First-principles data

CCSD(T)//ωB97X-D3(BJ) gives gaseous NbH3 (name: niobium trihydride) (remark: not checked against measurements) a vertical detachment energy of the anion of 1.47 eV. r2SCAN-D4//ωB97X-D3(BJ) gives gaseous NiMe2 (name: dimethylnickel) (remark: not checked against measurements) a vertical detachment energy of the anion of 1.69 eV.